Simulation summary

DFT-PBEsol run on TaMo5 in Cmmm finished: mean density of states in a window of roughly ±0.2 eV centred on E_F = 0.516 states/eV per atom
DFT-HSE06 run on CuAgF6 in R-3 (remark: doubtful: two programs disagree under PBEsol) finished: computed band-gap energy = 2.49 eV
optB88-vdW run on MgCN2 (magnesium cyanamide) in P63/mmc finished: cell volume per atom = 11.1 Å^3/atom
DFT-PBEsol run on Zn3RuFe2 in P4/mmm, on the lattice of Fe2RuAl3 finished: frequency of the lowest Γ-point optical mode (negative values denote imaginary frequencies) = 132.2 cm-1
r2SCAN+D3(BJ) run on Sb4O2S2TeSe in Cm, +1% uniaxial strain along [010] (remark: without LO-TO splitting) finished: highest Γ-point phonon frequency = 585 cm-1
r2SCAN+D3(BJ) run on LuNaAs2O7 in C2 (remark: doubtful) finished: harmonic average of the effective mass of holes over crystal directions = 3.910 m_0
PET-OMat-S (machine-learned potential) run on VRu in P4/mmm finished: enthalpy of formation = -0.22 eV/atom
MN15-L run on Sn4HgSeTe4 in I4mm finished: computed band-gap energy = 0.00 eV
PET-MAD-S 1.6+D3(BJ) (machine-learned potential) run on CdLiFrTeSe in C2221 (remark: without LO-TO splitting) finished: highest Γ-point phonon frequency = 311 cm-1
DFT-HSE06 run on CoFeBa4O6 in C2/m finished: cell volume per atom = 17.0 Å^3/atom
DFT-PBEsol run on InHOSe in P21/m (remark: doubtful) finished: ⟨ε_∞⟩ = 5.865, directionally averaged long-wavelength refractive index = 2.422
DFT-PBEsol run on Hg5CdS2Se4 in P1 finished: transverse wave speed c_T in a polycrystalline solid = 1.404 km s⁻¹, θ_D from the mean sound velocity = 156.2 K
DFT-r2SCAN run on BaLi2SbP in I4mm finished: enthalpy of formation = -0.94 eV/atom
PET-OMat-S (machine-learned potential) run on Co3N in P-6m2 finished: cell volume per atom = 9.6 Å^3/atom
PET-MAD-S 1.6 (machine-learned potential) run on ordered Mg0.5Zn0.5O in R3m, +1% biaxial strain in the (0001) plane finished: cell volume per atom = 12.0 Å^3/atom
PET-OMAD-S (machine-learned potential) run on TiIrRuCu in Pmmm finished: cell volume per atom = 13.3 Å^3/atom